Calculated properties

B1 N1 [P6̄m2, hexagonal] (at 1.5 GPa) was studied in rev-vdW-DF2, where its relative volume change equals -3.734 %.